We ran Stillinger-Weber (force field) on HgZnS₂ (space group P4̄m2) (uniaxial strain ε = -0.75% along [100]) and found that its lowest optical-branch frequency at the BZ center (negative for an imaginary mode) is 93.59 1/cm.
We ran DFT (LDA) on BiRbF₄ (space group R3̄m) (at the lattice parameters of KBiF₄) and found that its lowest optical-branch frequency at the BZ center (negative for an imaginary mode) is 44.73 1/cm.
When Pd₂CaP₂ (space group I4/mmm) (ε_biax = +3% in the (001) plane, all other strains zero) is calculated with DFT-PBEsol, the lowest optical-branch frequency at the BZ center (negative for an imaginary mode) is 77.25 1/cm.
When Co3Ni2Si10 (space group Immm) is calculated with SevenNet-l3i5 (machine-learned potential), the lowest optical-branch frequency at the BZ center (negative for an imaginary mode) is 78.00 1/cm.
We ran DFT-r2SCAN on HfTiO4 (space group P21/c) and found that its lowest optical-branch frequency at the BZ center (negative for an imaginary mode) is -158.2 1/cm.
We ran rigid-ion Morse (force field) on ZrGeO₄ (zirconium germanate) (space group Cmmm) and found that its lowest optical-branch frequency at the BZ center (negative for an imaginary mode) is 137.4 1/cm.
When hexagonal close-packed zirconium (+3% biaxial strain parallel to (101̄0)) is calculated with DFT-PBE, the lowest optical-branch frequency at the BZ center (negative for an imaginary mode) is 68.29 1/cm.
We ran PBE+D3 on Zn₂SeTe (space group P3m1) (-1.5% biaxial strain parallel to (112̄0)) and found that its lowest optical-branch frequency at the BZ center (negative for an imaginary mode) is 25.04 1/cm.
We ran PET-OMat-S (machine-learned potential) on CuPtW₆ (space group Pm3̄) and found that its lowest optical-branch frequency at the BZ center (negative for an imaginary mode) is 69.83 1/cm.
We ran DFT (LDA) on a sheet of NbSe2 (+1% biaxial strain in its plane) and found that its lowest optical-branch frequency at the BZ center (negative for an imaginary mode) is 130.1 1/cm.
We ran PBE+D3(BJ) on InNaBr₄ (space group P3m1) (uniaxial strain ε = -1.5% along [112̄0]) and found that its lowest optical-branch frequency at the BZ center (negative for an imaginary mode) is 30.59 1/cm.
We ran rigid-ion Morse (force field) on TiSiO₄ (titanium orthosilicate) (space group Cmmm) and found that its lowest optical-branch frequency at the BZ center (negative for an imaginary mode) is 38.57 1/cm.
When B20 RuGe (space group P2₁3) is calculated with MACE-MPA-0+D3(BJ) (machine-learned potential), the lowest optical-branch frequency at the BZ center (negative for an imaginary mode) is 124.3 1/cm.
When ZrN (zirconium mononitride) (space group P6₃/mmc) (ε_biax = -1.5% in the (112̄0) plane, all other strains zero) is calculated with PET-MAD-S 1.6 (machine-learned potential), the lowest optical-branch frequency at the BZ center (negative for an imaginary mode) is 179.4 1/cm.
We ran DFT-PBEsol on a 2D sheet of MoSSe and found that its lowest optical-branch frequency at the BZ center (negative for an imaginary mode) is 130.5 1/cm.
We ran PBE+D4 on KLiTe2 (space group P63/mmc) (at 0.5 GPa) and found that its lowest optical-branch frequency at the BZ center (negative for an imaginary mode) is -44.83 1/cm.
We ran DFT-PBEsol on a sheet of TiS2 (on the lattice of ZrS2) and found that its lowest optical-branch frequency at the BZ center (negative for an imaginary mode) is -62.15 1/cm.
When SnPbNb₆ (space group Pm3̄) is calculated with PET-OMAD-S (machine-learned potential), the lowest optical-branch frequency at the BZ center (negative for an imaginary mode) is 74.35 1/cm.
We ran PET-MAD-S 1.6+D3(BJ) (machine-learned potential) on PbSnBa₂O₆ (space group Fm3̄m) (-2% biaxial strain parallel to (001)) and found that its lowest optical-branch frequency at the BZ center (negative for an imaginary mode) is -117.0 1/cm.
When Au₄Cl₃Br (space group P4/mmm) is calculated with SevenNet-0 (machine-learned potential), the lowest optical-branch frequency at the BZ center (negative for an imaginary mode) is -125.0 1/cm.
We ran SevenNet-l3i5 (machine-learned potential) on NiPtGe (space group P6₃/mmc) and found that its lowest optical-branch frequency at the BZ center (negative for an imaginary mode) is -84.99 1/cm.
When CuNaH₂Se₂ (space group C2) is calculated with DFT-PBEsol, the lowest optical-branch frequency at the BZ center (negative for an imaginary mode) is 61.02 1/cm and the average ε∞ is 4.238.
When AlSb (space group F-43m) (+2.4% biaxial strain in the (111) plane, other dimensions held) is calculated with DFT-PBEsol, the lowest optical-branch frequency at the BZ center (negative for an imaginary mode) is 293.1 1/cm.
We ran GFN1-xTB (tight binding) on InGaP₂ (space group P3m1) and found that its lowest optical-branch frequency at the BZ center (negative for an imaginary mode) is 40.69 1/cm.